DFT results

## tetragonal USb<sub>2</sub> (P4/nmm)
r2SCAN results
remark: not the ground state
magnetic moment per atom: 0.67 μ_B/atom